First-principles data

α-quartz SiO2 in #154, Si-site Hf neighboring an O monovacancy (HfSi–VO), charge +1, spin 1/2, about C1 symmetry, nucleus: Si with 3 O at 1.58 to 1.59 Å, with the most spin by PBEsol on HSE06 geometries (remark: this charge is never the stable one; the isotropic part lacks core polarization) -> ²⁹Si a_iso -345 MHz, ²⁹Si anisotropic hyperfine parameter b (with A∥ = a + 2b) -27.0 MHz